DFT results

PBEsol predicts that a vanadium dopant on a Si site in johannsenite (CaMnSi$_{2}$O$_{6}$) (sublattice concentration 1/8) (remark: not the ground state) has a net spin moment of the cell of 21 μB and a largest spin moment on one atom of 4.240 μB. rVV10 gives a sheet of TaSnPtS6 (Cm) (2 layers) a cleavage energy of 0.42 J/m². r2SCAN predicts that the (110) face of MnCo$_{4}$ (I4/m, no. 87) (11.6 Å thick film) has a mean distance to the nearest neighbour of 2.394 Å, a distance between the film's outermost nuclei of 10.61 Å and a shortest distance between two atoms of 2.295 Å. vdW-DF-C09 gives Lu$_{2}$AuCu (Pmc2$_{1}$, no. 26) (remark: doubtful: it includes the strain energy of another functional's geometry) a formation energy of -0.55 eV per atom. rev-vdW-DF2 gives the (110) face of BaCuAs (I4$_{1}$md, no. 109) (7.8 Å thick film) a theoretical smallest direct gap of 0.431 eV. LDA gives SrRhGe$_{3}$ (I4mm, no. 107) a density of states within about 0.4 eV of the Fermi level of 0.387 states/eV per atom. HSE06 gives S substituting for Se in MgIn2Se4 (I-42m) (5% S) a theoretical widest gap near the Fermi level of 2.009 eV and a theoretical gap between filled and empty levels of 2.009 eV. HSE06 predicts that Mg substituting for In in PdNiIn4 (Fmmm) (1 in 16) has a substitution energy of -0.29 eV.